Calculated properties

Zn and Ge co-doped wurtzite GaN (12.5% and 12.5% of cation sites, respectively), σ = 0, single SQS configuration, Ga36Zn6Ge6N48 | r²SCAN+rVV10 | mass density 6.112 g/cm3 | effective polar phonon wavenumber perpendicular to c 537 1/cm | effective polar optical phonon frequency parallel to the c axis 516 1/cm
reaction Ni(CH2CHCH2)* → Ni* + CH2CHCH2* on Ni/Si-terminated NiSi(010) (axes b < a < c) | r²SCAN+rVV10//rev-vdW-DF2 (remark: this method puts whole depositions too far uphill) | energy of reaction with all species adsorbed separately -0.14 eV
baddeleyite-type hafnium oxide, S at the O position paired with Sr at the Hf position (S_O–Sr_Hf), net charge +2, at the O lattice position having 3 Hf atoms 2.04 to 2.14 Å away | DFT-r2SCAN | O Bader charge (one atom, 3.3 Å from the defect center) -1.37 e | O Bader charge (one atom, 3.4 Å from the defect center) -1.33 e | Hf Bader charge (one atom, 3.5 Å from the defect center) 2.59 e | Hf Bader charge (one atom, 3.7 Å from the defect center) 2.60 e | Bader charge on a single O atom at 4.0 Å from the defect centre, the lower of 2 distinct values there -1.33 e | Bader charge on a single O atom at 4.0 Å from the defect centre, the higher of 2 distinct values there -1.26 e
α-cristobalite SiO2(101) surface with 4.9 single silanol groups per nm², band of the antisymmetric C-H stretch of CH3 bonded to Si (6 modes per cell) at the reacting site before the step O-SiMe3* + SiCl4 → O-SiCl3* + SiMe3Cl (earlier: SiMe3(NMe2) binds at O-H and loses NMe2 as HNMe2), in-plane cell area of 1.6 nm² | r²SCAN+rVV10 (remark: such values missed their lab check in r2SCAN+rVV10) | position of the band's lowest-lying mode in the harmonic approximation 3089 1/cm | harmonic wave number of the uppermost mode in the band 3098 1/cm | harmonic wavenumber for polarization perpendicular to the surface 3097 1/cm | ν̃_harm for in-plane polarised light 3091 1/cm
freestanding (11-20)-oriented film of wurtzite AlN (P63mc, 10 cation layers thick), H2O adsorbed on both faces, 4 per 27 Å² on each | one-shot HSE06 on r²SCAN+rVV10 orbitals and geometries (remark: not checked against measurements; some molecules are loosely bound and turn easily; sensitive to the arrangement of H; the k-mesh can miss a band edge) | E_vac − E_CBM(bulk) averaged over both faces 0.95 eV
beta-gallium oxide, Li at the Ga position paired with the H interstitial (Li_Ga–H_i), Ga site, CN = 4 (O), d_avg = 1.84 Å, M = 1 μB (q = +2), 2 μB (q = +1) | HISS (remark: the same atoms are lower as another defect; this method missed its lab check) | (2+/+) double donor level above the valence band 1.18 eV | (2+/+) double donor level below the conduction band 4.21 eV
clean CoSi2(111) (Si-Co-Si trilayer at the surface) after uptake of 24.6 O/nm², reaction H2O(g) → O(surface) + H2(g), surface area of 1.10 nm² per cell | RPBE//r²SCAN+rVV10 (remark: not checked against measurements; a rebuilt layer, which a real surface needn't reach; the slab may be too thin) | average reaction energy from zero to this coverage -1.15 eV
amorphous Si3N4 surface terminated with 4.3 NH2 and 4.3 NH groups per nm², band of the symmetric C-H stretch of CH3 bonded to N (the higher in wavenumber of 2 such; one mode per cell) at the reacting site after the step N-H* + Hf(NMe2)4 → N-Hf(NMe2)3* + HNMe2, in-plane cell area of 1.2 nm² | r²SCAN+rVV10 (remark: one small patch, and a learned potential made the glass; the product may have lower forms) | mean bond distance of the stretching bonds 1.099 Å | Cartesian interatomic force constant along the bond 28.1 eV/Å²